Simulation summary

[HISS] interstitial molecular H2 in amorphous InGaZnO4 quenched at 3 K/ps, mean of void-adjacent sites (remark: a learned potential made the glass; not checked against measurements): smallest single-jump activation barrier for converting H2 into one metal-coordinated H and one OH (q = 0) = 0.68 eV, minimum Ea for one intersite jump of H2 (q = 0) = 0.83 eV
[B2GP-PLYP-D3(BJ)//ωB97X-D3(BJ)] the gas-phase dissociative ionization e⁻ + InF3(NHMe2) → InF2(NHMe2) + F⁺ + 2 e⁻ (remark: not checked against measurements): thermochemical threshold Eth(0 K) = 22.18 eV